* perovskite CaTiO$_3$ with 4 K for Ca and 4 Nb for Ti per 8 formula units, one quasi-random cell, stress-free: r2SCAN+rVV10 (remark: not checked against measurements; the perovskite cell's tilts and polarity may come from its cation order) energy relative to 0.5 perovskite CaTiO3 + 0.5 perovskite KNbO3 177.6 meV per formula unit